Calculations on scandium hafnium sulfide (ScHf5S8) (C2/m) with r²SCAN yield a K_0 of 103 GPa.
Calculations on Hf6O11S (P21/c) with HSE yield a calculated VBM–CBM gap of 3.28 eV.